First-principles data

| Formula | Space group | Method | Remark | Magnetic moment [μB/atom] |
|---|---|---|---|---|
| Sc$_2$Ni$_2$GeTe | R-3m | r²SCAN | the magnetic order is undecided | 0.02 |
| Sc$_4$Pt$_3$Si$_2$ | P-62m | r²SCAN | - | 0.00 |
| Li$_2$SrTiO$_4$ | I-4 | r2SCANh | - | 0.00 |
| ZrBeZn | P63mc | r²SCAN | - | 0.00 |
| AcAsTe | Pnma | GGA-PBE | - | 0.00 |
| LuTiVB$_6$ | P-6m2 | r²SCAN | - | 0.00 |
| Cu$_2$ZnSnS$_4$ (CZTS) | I-4 | HSE | - | 0.00 |
| AuInP$_2$ | C222$_1$ | r²SCAN | - | 0.00 |
| AgInS2 | Pna21 | HSE | - | 0.00 |
| BeCrF$_4$ | C2/c | r2SCAN+U+rVV10 | the magnetic order is undecided | 0.67 |
| La3SbO4(OH) | R3m | r²SCAN | - | 0.00 |
| NaAuBr4 | P-42c | HSE | - | 0.00 |